Simulation summary

Crystal; Case; Method; Remark; Log10 of an upper bound on the high-pressure rate constant in s⁻¹ (200 °C); Log10 of an upper bound on the high-pressure rate constant in s⁻¹ (300 °C); Log10 of an upper bound on the high-pressure rate constant in s⁻¹ (400 °C)
gas-phase reaction Ru(acac)3 → Ru(acac)2 + acac; acac: acetylacetonato; a collision-limit estimate on r2SCAN-D4//PBE0-D3(BJ); not checked against measurements; -14.3; -8.1; -3.6